Calculated properties

Crystal & Symmetry & System & Theory & Result & measured \\
\hline
orthorhombic InBi intermetallic & Pmmn, orthorhombic & - & r²SCAN & energy of formation 0.01 eV per atom & - \\
TaNbWC3 & P3m1 & -1% biaxial strain in the (0001) plane & PBE & volume 10.8 Å³ per atom & - \\
orthorhombic VSbO5 & Amm2, orthorhombic & +6.75% [001]/[010] shear strain & LDA & longest distance from Sb to its first shell of neighbours 2.043 Å & - \\
rhombohedral SiC3 & R3m, rhombohedral & ε_biax = +1.5% in the (0001) plane & mBJ & calculated smallest direct gap 3.901 eV & - \\
monoclinic Al4SbPAs2 & Pm, monoclinic & uniaxial strain ε = +1.5% along [001] & r²SCAN & volume 24.0 Å³ per atom & - \\
fluorite-type CoSi2 & Fm-3m & - & PBE & elastic constant C44 86.82 GPa & C44 = 84 GPa (single crystal, 298 K, ultrasonic) \\
hafnium telluride HfTe2 & - & free-standing 2D crystal & LDA (VWN) & density of states within about 0.2 eV of the Fermi level 0.259 states/eV per atom & - \\
rubidium fluoride RbF & - & free-standing 2D crystal & HSE06@PBE & calculated band gap 6.62 eV & - \\
trigonal gallium indium nitride Ga2InN3 & P-3m1, trigonal & - & HSEsol & calculated band gap 1.28 eV & - \\
trigonal MoHfS2Te2 & P3m1, trigonal & ε_biax = -1.6% in the (0001) plane & rev-vdW-DF2 & volume 22.8 Å³ per atom & - \\
orthorhombic lead bismuth tantalum oxide Pb2BiTaO6 & Amm2, orthorhombic & - & r²SCAN & hole mass (harmonic mean over directions) 0.649 m_e & - \\
PbZnSSe & Amm2 & - & rev-vdW-DF2 & density 6.737 g/cm³; mean distance to the nearest neighbour 2.635 Å; lattice constant a 3.665 Å; lattice constant b 3.664 Å; lattice constant c 14.08 Å; mean distance from the Zn site to its 5 nearest neighbours 2.617 Å & - \\